When Mn3Al (Pm-3n) is calculated with AM05, the total magnetic moment per atom is 0.16 μB per atom.
We ran rigid-ion Morse (force field) on SnSiO4 (Cmmm) (-1.5% biaxial strain in the (001) plane) and found that its E_strain is 7.099 meV atom⁻¹ and its avg. in-plane stress (+ = tension) is -7.676 GPa.